{"compound": "one C atom on free-standing graphene with a single C vacancy whose 3 rim atoms are replaced by N", "method": "r²SCAN+rVV10", "remark": "r2SCAN+rVV10 missed the one such barrier measured; the atom falls into the opening, which then holds it; leaving the opening costs more; changing places with one of the sheet's atoms may be far easier", "barrier height for translocation through the sheet starting from where it lands [eV]": 0.00}